Calculations on monoclinic AgCdGaTe2Se [Cc, #9] with PBEsol yield an energy of mixing from AgCdGaTe3 and AgCdGaSe3 in the Cc structure of -1.930 meV/atom.